Simulation summary

With DFT (r2SCAN), we obtain for AlAs [F-43m] (in uniaxial strain normal to (100), lateral lattice held) a distance between the Al-As neighbours that the load stretches most (at 15% tensile strain) of 2.586 Å, a distance between the Al-As neighbours that the load stretches most (at 18% tensile strain) of 2.613 Å, a distance between the Al-As neighbours that the load stretches most (at 21% tensile strain) of 2.641 Å, a distance between the Al-As neighbours that the load stretches most (at 24% tensile strain) of 2.669 Å, a distance between the Al-As neighbours that the load stretches most (at 27% tensile strain) of 2.697 Å and a distance between the Al-As neighbours that the load stretches most (at 30% tensile strain) of 2.725 Å.